Simulation summary

Task: estimate the r2SCAN+rVV10 result for MgPSe2S (space group C2/m).
Answer: mean Bader basin volume V$_{Bader}$ of Mg 6.0 Å³, mean Bader basin volume V$_{Bader}$ of P 13.3 Å³, mean Bader basin volume V$_{Bader}$ of Se 32.9 Å³ and mean Bader basin volume V$_{Bader}$ of S 29.6 Å³

Task: estimate the r²SCAN result for AgZnGa$_4$ (space group P2/c, No. 13).
Answer: mean Bader basin volume V$_{Bader}$ of Ag 19.0 Å³, mean Bader basin volume V$_{Bader}$ of Zn 15.4 Å³ and mean Bader basin volume V$_{Bader}$ of Ga 17.4 Å³

Q: What does r2SCAN+U give for LaZnNiFeO$_6$ (space group Cm, No. 8)?
A: The mean Bader basin volume V$_{Bader}$ of La is 16.5 Å³, the mean Bader basin volume V$_{Bader}$ of Zn is 9.8 Å³, the mean Bader basin volume V$_{Bader}$ of Ni is 7.8 Å³, the mean Bader basin volume V$_{Bader}$ of Fe is 6.5 Å³ and the mean Bader basin volume V$_{Bader}$ of O is 11.0 Å³.

Task: estimate the r2SCAN+rVV10 result for LaCu$_2$Sb$_2$O$_4$S$_2$ (space group I4/mmm, No. 139).
Answer: mean Bader basin volume V$_{Bader}$ of La 17.2 Å³, mean Bader basin volume V$_{Bader}$ of Cu 11.9 Å³, mean Bader basin volume V$_{Bader}$ of Sb 17.9 Å³, mean Bader basin volume V$_{Bader}$ of O 13.0 Å³ and mean Bader basin volume V$_{Bader}$ of S 22.3 Å³

Task: estimate the r²SCAN result for CaTi(BO$_3$)$_2$ (space group R$\bar{3}$, No. 148).
Answer: mean Bader basin volume V$_{Bader}$ of Ca 11.9 Å³, mean Bader basin volume V$_{Bader}$ of Ti 6.8 Å³, mean Bader basin volume V$_{Bader}$ of B 1.5 Å³ and mean Bader basin volume V$_{Bader}$ of O 13.8 Å³

Q: What does r²SCAN give for Ba$_3$Ag$_3$Ga (space group C2/m, No. 12)?
A: The mean Bader basin volume V$_{Bader}$ of Ba is 32.8 Å³, the mean Bader basin volume V$_{Bader}$ of Ag is 35.7 Å³ and the mean Bader basin volume V$_{Bader}$ of Ga is 25.6 Å³.

Task: estimate the r²SCAN result for La$_2$CoCuAg (space group P2$_1$/m, No. 11).
Answer: mean Bader basin volume V$_{Bader}$ of La 26.6 Å³, mean Bader basin volume V$_{Bader}$ of Co 19.4 Å³, mean Bader basin volume V$_{Bader}$ of Cu 18.5 Å³ and mean Bader basin volume V$_{Bader}$ of Ag 27.3 Å³

Task: estimate the r²SCAN result for τ-boride Co$_{21}$Al$_2$B$_6$.
Answer: mean Bader basin volume V$_{Bader}$ of Co 10.7 Å³, mean Bader basin volume V$_{Bader}$ of Al 5.6 Å³ and mean Bader basin volume V$_{Bader}$ of B 7.3 Å³

Q: What does r²SCAN give for YbNi2Ge2 (space group I4/mmm)?
A: The mean Bader basin volume V$_{Bader}$ of Yb is 15.5 Å³, the mean Bader basin volume V$_{Bader}$ of Ni is 13.8 Å³ and the mean Bader basin volume V$_{Bader}$ of Ge is 18.2 Å³.

Q: What does r²SCAN give for Sr$_3$PtAu (space group P2$_1$/c, No. 14)?
A: The mean Bader basin volume V$_{Bader}$ of Sr is 24.7 Å³, the mean Bader basin volume V$_{Bader}$ of Pt is 43.0 Å³ and the mean Bader basin volume V$_{Bader}$ of Au is 47.1 Å³.

Q: What does r²SCAN give for HfCoNiAl (space group F$\bar{4}$3m, No. 216)?
A: The mean Bader basin volume V$_{Bader}$ of Hf is 12.9 Å³, the mean Bader basin volume V$_{Bader}$ of Co is 16.9 Å³, the mean Bader basin volume V$_{Bader}$ of Ni is 17.1 Å³ and the mean Bader basin volume V$_{Bader}$ of Al is 8.7 Å³.

Task: estimate the r2SCAN+rVV10 result for C16H18O2 (space group C2/c).
Answer: mean Bader basin volume V$_{Bader}$ of C 10.2 Å³, mean Bader basin volume V$_{Bader}$ of H 6.7 Å³ and mean Bader basin volume V$_{Bader}$ of O 13.6 Å³

Q: What does r²SCAN give for Ba$_5$AgAu$_4$ (space group P4/mmm, No. 123)?
A: The mean Bader basin volume V$_{Bader}$ of Ba is 27.8 Å³, the mean Bader basin volume V$_{Bader}$ of Ag is 36.2 Å³ and the mean Bader basin volume V$_{Bader}$ of Au is 36.2 Å³.

Task: estimate the r²SCAN result for CaRhIrO$_6$ (space group P$\bar{3}$1c, No. 163).
Answer: mean Bader basin volume V$_{Bader}$ of Ca 12.3 Å³, mean Bader basin volume V$_{Bader}$ of Rh 10.8 Å³, mean Bader basin volume V$_{Bader}$ of Ir 11.0 Å³ and mean Bader basin volume V$_{Bader}$ of O 13.4 Å³

Task: estimate the r2SCAN+U result for Ce(CO3)F (space group P-62c).
Answer: mean Bader basin volume V$_{Bader}$ of Ce 16.4 Å³, mean Bader basin volume V$_{Bader}$ of C 2.9 Å³, mean Bader basin volume V$_{Bader}$ of O 13.4 Å³ and mean Bader basin volume V$_{Bader}$ of F 12.0 Å³

Task: estimate the r2SCAN+rVV10 result for Rb2SrPbSb2 (space group Ibam).
Answer: mean Bader basin volume V$_{Bader}$ of Rb 34.7 Å³, mean Bader basin volume V$_{Bader}$ of Sr 23.1 Å³, mean Bader basin volume V$_{Bader}$ of Pb 34.8 Å³ and mean Bader basin volume V$_{Bader}$ of Sb 62.5 Å³

Q: What does r²SCAN give for Mg6Co2In (space group Immm)?
A: The mean Bader basin volume V$_{Bader}$ of Mg is 8.3 Å³, the mean Bader basin volume V$_{Bader}$ of Co is 37.2 Å³ and the mean Bader basin volume V$_{Bader}$ of In is 48.2 Å³.

Q: What does r²SCAN give for Mg$_5$Rh$_2$Pt (space group Pbam, No. 55)?
A: The mean Bader basin volume V$_{Bader}$ of Mg is 5.9 Å³, the mean Bader basin volume V$_{Bader}$ of Rh is 33.5 Å³ and the mean Bader basin volume V$_{Bader}$ of Pt is 33.3 Å³.

Q: What does r²SCAN give for Zr$_2$OsPtSb$_2$ (space group I$\bar{4}$2d, No. 122)?
A: The mean Bader basin volume V$_{Bader}$ of Zr is 14.7 Å³, the mean Bader basin volume V$_{Bader}$ of Os is 24.7 Å³, the mean Bader basin volume V$_{Bader}$ of Pt is 25.3 Å³ and the mean Bader basin volume V$_{Bader}$ of Sb is 24.6 Å³.

Q: What does r2SCAN+rVV10 give for Tl$_2$Cr$_3$Te$_6$ (space group C2/m, No. 12)?
A: The mean Bader basin volume V$_{Bader}$ of Tl is 30.8 Å³, the mean Bader basin volume V$_{Bader}$ of Cr is 12.3 Å³ and the mean Bader basin volume V$_{Bader}$ of Te is 36.8 Å³.

Task: estimate the r²SCAN result for Ba$_2$Sr$_3$Ge$_4$ (space group P2$_1$/c, No. 14).
Answer: mean Bader basin volume V$_{Bader}$ of Ba 31.9 Å³, mean Bader basin volume V$_{Bader}$ of Sr 22.2 Å³ and mean Bader basin volume V$_{Bader}$ of Ge 41.8 Å³

Q: What does r²SCAN give for Sc$_5$Ga$_2$As (space group Amm2, No. 38)?
A: The mean Bader basin volume V$_{Bader}$ of Sc is 14.0 Å³, the mean Bader basin volume V$_{Bader}$ of Ga is 31.3 Å³ and the mean Bader basin volume V$_{Bader}$ of As is 30.8 Å³.

Q: What does r2SCAN+rVV10 give for La$_4$FeSb$_2$Se$_{10}$ (space group Pbcm, No. 57)?
A: The mean Bader basin volume V$_{Bader}$ of La is 21.4 Å³, the mean Bader basin volume V$_{Bader}$ of Fe is 12.8 Å³, the mean Bader basin volume V$_{Bader}$ of Sb is 21.7 Å³ and the mean Bader basin volume V$_{Bader}$ of Se is 28.7 Å³.

Q: What does r2SCAN+U give for Cs4CdNi3F12 (space group R-3m)?
A: The mean Bader basin volume V$_{Bader}$ of Cs is 31.5 Å³, the mean Bader basin volume V$_{Bader}$ of Cd is 14.1 Å³, the mean Bader basin volume V$_{Bader}$ of Ni is 8.8 Å³ and the mean Bader basin volume V$_{Bader}$ of F is 14.0 Å³.

Q: What does r2SCAN+U give for Ag2ZnMnO4 (space group P2/m)?
A: The mean Bader basin volume V$_{Bader}$ of Ag is 18.0 Å³, the mean Bader basin volume V$_{Bader}$ of Zn is 8.6 Å³, the mean Bader basin volume V$_{Bader}$ of Mn is 6.9 Å³ and the mean Bader basin volume V$_{Bader}$ of O is 11.2 Å³.

Task: estimate the r²SCAN result for LaCuGa2Si (space group Imm2).
Answer: mean Bader basin volume V$_{Bader}$ of La 21.9 Å³, mean Bader basin volume V$_{Bader}$ of Cu 15.8 Å³, mean Bader basin volume V$_{Bader}$ of Ga 17.7 Å³ and mean Bader basin volume V$_{Bader}$ of Si 19.6 Å³

Q: What does r2SCAN+rVV10 give for Ba$_5$Ga$_4$Te$_4$S$_7$ (space group Imm2, No. 44)?
A: The mean Bader basin volume V$_{Bader}$ of Ba is 27.0 Å³, the mean Bader basin volume V$_{Bader}$ of Ga is 14.9 Å³, the mean Bader basin volume V$_{Bader}$ of Te is 43.7 Å³ and the mean Bader basin volume V$_{Bader}$ of S is 31.3 Å³.

Task: estimate the r2SCAN+rVV10 result for NaGeVSe$_3$ (space group P2$_1$/m, No. 11).
Answer: mean Bader basin volume V$_{Bader}$ of Na 9.5 Å³, mean Bader basin volume V$_{Bader}$ of Ge 20.3 Å³, mean Bader basin volume V$_{Bader}$ of V 10.7 Å³ and mean Bader basin volume V$_{Bader}$ of Se 32.0 Å³

Q: What does r²SCAN give for FeAl$_3$Si$_2$ (space group I4cm, No. 108)?
A: The mean Bader basin volume V$_{Bader}$ of Fe is 22.0 Å³, the mean Bader basin volume V$_{Bader}$ of Al is 8.2 Å³ and the mean Bader basin volume V$_{Bader}$ of Si is 19.5 Å³.

Q: What does r²SCAN give for KBiCd2F8 (space group Pmmm)?
A: The mean Bader basin volume V$_{Bader}$ of K is 16.6 Å³, the mean Bader basin volume V$_{Bader}$ of Bi is 16.5 Å³, the mean Bader basin volume V$_{Bader}$ of Cd is 14.6 Å³ and the mean Bader basin volume V$_{Bader}$ of F is 14.0 Å³.

Task: estimate the r²SCAN result for Pd3Bi2As2 (space group P21/c).
Answer: mean Bader basin volume V$_{Bader}$ of Pd 18.6 Å³, mean Bader basin volume V$_{Bader}$ of Bi 26.2 Å³ and mean Bader basin volume V$_{Bader}$ of As 21.4 Å³

Task: estimate the r2SCAN+U result for Cr(PO$_4$)(OH) (space group P$\bar{1}$, No. 2).
Answer: mean Bader basin volume V$_{Bader}$ of Cr 6.8 Å³, mean Bader basin volume V$_{Bader}$ of H 1.9 Å³, mean Bader basin volume V$_{Bader}$ of P 2.7 Å³ and mean Bader basin volume V$_{Bader}$ of O 14.1 Å³